Computed values

[DFT (r2SCAN)] Sc3RuAl3Sn2 in P-62m, point defect W_Sc, substituted fraction x = 1/9: DOS near E_F (about ±0.4 eV) = 0.304 states/eV per atom
[DFT (r2SCAN)] HfMoGe in P31m, neutral point defect Va_Ge (next to 6 Hf and 3 Mo), 27 atoms/cell: DOS near E_F (about ±0.4 eV) = 0.740 states/eV per atom
[DFT (PBEsol)] IrPt in P4/nmm: DOS near E_F (about ±0.4 eV) = 1.141 states/eV per atom
[DFT (r2SCAN)] CrPt6In in P4/mmm: DOS near E_F (about ±0.4 eV) = 0.884 states/eV per atom, electron spin polarization in an energy window around E_F = 38.16 %, largest atomic spin magnetic moment = 3.098 Bohr magnetons
[DFT (PBEsol)] SrLaCoH6 in F-43m, neutral point defect La_i, 36 atoms/cell: DOS near E_F (about ±0.4 eV) = 0.388 states/eV per atom, electron spin polarization in an energy window around E_F = 1.09 %, largest atomic spin magnetic moment = 0.738 Bohr magnetons
[DFT (PBEsol)] ordered Ta0.125Nb0.875P in Cmm2: DOS near E_F (about ±0.4 eV) = 0.238 states/eV per atom, Hill-averaged shear modulus G_H = 117.7 GPa, VRH-averaged elastic modulus E = 296.5 GPa, Hill-averaged Poisson ratio = 0.259
[SOGGA] Sn3Te2S2 in P-1, point defect Bi_Te, substituted fraction x = 1/10: DOS near E_F (about ±0.4 eV) = 0.370 states/eV per atom
[HISS] WRuGe2 in Fm-3m, neutral W-on-Ru antisite, 32-atom cell: DOS near E_F (about ±0.4 eV) = 0.617 states/eV per atom